1. molybdenum (Mo) [Im-3m, No. 229], freestanding 4.01-nm-thick (110)-oriented thin film, [1-1-1] transport, 18 ML slab, 300 K: RPBE on rescaled r2SCAN geometries (remark: not checked against measurements) ballistic conductance per unit width G/W 64.4 G₀/nm, specific ballistic conductance G_b/A 1.23 ×10¹⁵ S/m², ballistic conductance per area normalized to the bulk value 1.01, conductivity relative to bulk at the same constant relaxation time 0.904
2. molybdenum monophosphide (MoP) [P-6m2, No. 187], freestanding 2.39-nm-thick (0001)-oriented thin film, 15-atomic-layer slab, Mo termination on both surfaces, 300 K, current ∥ [11-20]: RPBE on rescaled r2SCAN geometries (remark: not checked against measurements) ballistic conductance per width G/W at -0.2 eV relative to the Fermi level 18.6 G₀/nm, ballistic conductance per width G/W at -0.1 eV relative to the Fermi level 19.0 G₀/nm, ballistic conductance per width G/W at +0.1 eV relative to the Fermi level 17.4 G₀/nm, ballistic conductance per width G/W at +0.2 eV relative to the Fermi level 16.7 G₀/nm
3. iridium (Ir) [Fm-3m, No. 225], freestanding 0.67-nm-thick (111)-oriented thin film, slab of 3 atomic layers, ordered H adlayer (7.8 atoms/nm²) on the top surface, 300 K, transport along [10-1]: r2SCAN (remark: not checked against measurements) ballistic conductance per width G/W at -0.2 eV relative to the Fermi level 14.0 G₀/nm, ballistic conductance per width G/W at -0.1 eV relative to the Fermi level 13.4 G₀/nm, ballistic conductance per width G/W at +0.1 eV relative to the Fermi level 12.9 G₀/nm, ballistic conductance per width G/W at +0.2 eV relative to the Fermi level 13.7 G₀/nm
4. copper (Cu) [Fm-3m, No. 225], freestanding 0.54-nm-thick (100)-oriented thin film, [001] transport, 3 ML slab, 300 K: RPBE on rescaled r2SCAN geometries (remark: not checked against measurements) ballistic conductance per unit width G/W 8.31 G₀/nm, specific ballistic conductance G_b/A 1.17 ×10¹⁵ S/m², ballistic conductance per area normalized to the bulk value 1.11, conductivity relative to bulk at the same constant relaxation time 1.06
5. aluminium (Al) [Fm-3m, No. 225], freestanding 1.84-nm-thick (111)-oriented thin film, [10-1] transport, 8 ML slab, 300 K: r2SCAN (remark: not checked against measurements) ballistic conductance per width G/W at -0.2 eV relative to the Fermi level 27.6 G₀/nm, ballistic conductance per width G/W at -0.1 eV relative to the Fermi level 27.0 G₀/nm, ballistic conductance per width G/W at +0.1 eV relative to the Fermi level 25.9 G₀/nm, ballistic conductance per width G/W at +0.2 eV relative to the Fermi level 26.6 G₀/nm
6. NbAs [I41md], free-standing 0.59 nm thick (001) film, 4 atomic layers, unlike faces with the top one Nb-terminated, with 8.3 Cl atoms/nm² adsorbed in an ordered layer on the top face, 300 K, current along the less conductive in-plane <100> axis: RPBE on rescaled r2SCAN geometries (remark: not checked against measurements) ballistic conductance per width G/W at -0.2 eV relative to the Fermi level 3.15 G₀/nm, ballistic conductance per width G/W at -0.1 eV relative to the Fermi level 2.42 G₀/nm, ballistic conductance per width G/W at +0.1 eV relative to the Fermi level 2.03 G₀/nm, ballistic conductance per width G/W at +0.2 eV relative to the Fermi level 1.95 G₀/nm
7. cobalt disilicide (CoSi2) [Fm-3m, No. 225], freestanding 1.88-nm-thick (110)-oriented thin film, [1-10] transport, 10 ML slab, 300 K: r2SCAN (remark: not checked against measurements) ballistic conductance per width G/W at -0.2 eV relative to the Fermi level 16.4 G₀/nm, ballistic conductance per width G/W at -0.1 eV relative to the Fermi level 15.8 G₀/nm, ballistic conductance per width G/W at +0.1 eV relative to the Fermi level 16.1 G₀/nm, ballistic conductance per width G/W at +0.2 eV relative to the Fermi level 15.3 G₀/nm
8. copper dialuminide (CuAl2) [I4/mcm, No. 140], freestanding 1.12-nm-thick (101)-oriented thin film, 18-atomic-layer slab, both surfaces Al-terminated, unrelaxed spacing of 0.34 Å to the subsurface Cu layer, T = 300 K, transport along [010]: RPBE on rescaled r2SCAN geometries (remark: not checked against measurements; partly reconstructed from the ideal cut) ballistic conductance per unit width G/W 8.96 G₀/nm, specific ballistic conductance G_b/A 0.606 ×10¹⁵ S/m², ballistic conductance per area normalized to the bulk value 0.643, conductivity relative to bulk at the same constant relaxation time 0.408
9. elemental silver (Ag) [Fm-3m, No. 225], freestanding 0.41-nm-thick (100)-oriented thin film, [011] transport, 2 ML slab, 300 K: RPBE on rescaled r2SCAN geometries (remark: not checked against measurements) ballistic conductance per unit width G/W 5.18 G₀/nm, specific ballistic conductance G_b/A 0.953 ×10¹⁵ S/m², ballistic conductance per area normalized to the bulk value 1.10, conductivity relative to bulk at the same constant relaxation time 1.08
10. ruthenium metal (Ru) [P63/mmc, No. 194], freestanding 2.99-nm-thick (0001)-oriented thin film, slab of 14 atomic layers, ordered N adlayer (7.9 atoms/nm²) on the top surface, 300 K, transport along [11-20]: RPBE on rescaled r2SCAN geometries (remark: not checked against measurements) ballistic conductance per unit width G/W 48.8 G₀/nm, specific ballistic conductance G_b/A 1.25 ×10¹⁵ S/m², ballistic conductance per area normalized to the bulk value 0.874, conductivity relative to bulk at the same constant relaxation time 0.651, fraction of the adsorbate-free film's ballistic conductance along the same lattice direction 0.847
11. AlPt [P213, No. 198], freestanding 1.71-nm-thick (100)-oriented thin film, thickness: 14 atomic layers, termination on both faces: Al/Pt cut 0.92 Å above the next Al/Pt layer, temperature: 300 K, current direction: more conductive in-plane <100>: RPBE on rescaled r2SCAN geometries (remark: not checked against measurements) ballistic conductance per unit width G/W 5.43 G₀/nm, specific ballistic conductance G_b/A 0.243 ×10¹⁵ S/m², ballistic conductance per area normalized to the bulk value 1.05, conductivity relative to bulk at the same constant relaxation time 1.10
12. ruthenium monoaluminide (RuAl) [Pm-3m, No. 221], freestanding 1.9-nm-thick (110)-oriented thin film, slab of 9 atomic layers, ordered F adlayer (7.9 atoms/nm²) on the top surface, 300 K, transport along [001]: RPBE on rescaled r2SCAN geometries (remark: not checked against measurements) ballistic conductance per width G/W at -0.2 eV relative to the Fermi level 28.7 G₀/nm, ballistic conductance per width G/W at -0.1 eV relative to the Fermi level 28.4 G₀/nm, ballistic conductance per width G/W at +0.1 eV relative to the Fermi level 26.3 G₀/nm, ballistic conductance per width G/W at +0.2 eV relative to the Fermi level 22.5 G₀/nm
13. titanium monosilicide (TiSi) [Pnma, No. 62], freestanding 0.5-nm-thick (001)-oriented thin film, 8-atomic-layer slab, Si/Ti-terminated on both sides with an as-cut spacing of 1.13 Å to the next Si/Ti layer, transport along [100] at 300 K: r2SCAN (remark: not checked against measurements) ballistic conductance per width G/W at -0.2 eV relative to the Fermi level 1.81 G₀/nm, ballistic conductance per width G/W at -0.1 eV relative to the Fermi level 2.24 G₀/nm, ballistic conductance per width G/W at +0.1 eV relative to the Fermi level 2.81 G₀/nm, ballistic conductance per width G/W at +0.2 eV relative to the Fermi level 2.89 G₀/nm
14. titanium mononitride (TiN) [Fm-3m, No. 225], freestanding 1.06-nm-thick (100)-oriented thin film, [011] transport, 5 ML slab, 300 K: RPBE on rescaled r2SCAN geometries (remark: not checked against measurements) ballistic conductance per width G/W at -0.2 eV relative to the Fermi level 16.1 G₀/nm, ballistic conductance per width G/W at -0.1 eV relative to the Fermi level 16.8 G₀/nm, ballistic conductance per width G/W at +0.1 eV relative to the Fermi level 17.4 G₀/nm, ballistic conductance per width G/W at +0.2 eV relative to the Fermi level 17.6 G₀/nm
15. rhodium aluminide (RhAl) [Pm-3m, No. 221], freestanding 1.89-nm-thick (110)-oriented thin film, [1-10] transport, 9 ML slab, 300 K: RPBE on rescaled r2SCAN geometries (remark: not checked against measurements) ballistic conductance per unit width G/W 8.36 G₀/nm, specific ballistic conductance G_b/A 0.337 ×10¹⁵ S/m², ballistic conductance per area normalized to the bulk value 0.804, conductivity relative to bulk at the same constant relaxation time 0.701
16. CoAl [Pm-3m], free-standing 0.8 nm thick (110) film, 4 atomic layers, with 8.9 N atoms/nm² adsorbed in an ordered layer on the top face, 300 K, current along [1-10]: PBEsol (remark: not checked against measurements; the adsorbed layer is unstable against desorbing as molecules) ballistic conductance per unit width G/W 4.60 G₀/nm, specific ballistic conductance G_b/A 0.446 ×10¹⁵ S/m², ballistic conductance per area normalized to the bulk value 1.02, conductivity relative to bulk at the same constant relaxation time 0.539, fraction of the adsorbate-free film's ballistic conductance along the same lattice direction 0.798